First-principles data

Within DFT-PBEsol, the band of the umbrella of SnH3 bonded to Ge (one mode per cell) at the reacting site after the step SnH4(g) → SnH3* + H* (at the two atoms of one dimer (bare Ge and bare Ge)) on (001) face of silicon (2×1 structure, rest of the surface covered with H) (in-plane cell area of 2.4 nm²) (remark: the product may have lower forms) is found to have a harm. freq. of 616 cm-1.
Within r2SCAN+rVV10, the band of the torsion of NH2 bonded to Mo (one mode per cell) at the reacting site after the step O-MoCl4* + NH3 → O-MoCl3(NH2)* + HCl (earlier: MoCl5 binds at O-H and loses Cl as HCl) on α-cristobalite SiO2(101) with 4.9 single silanols per nm² (1.6 nm² cell) (remark: such values missed their lab check in r2SCAN+rVV10; the product may have lower forms) is found to have a harm. freq. of 511 cm-1 and a harmonic frequency with H replaced by D of 363 cm-1.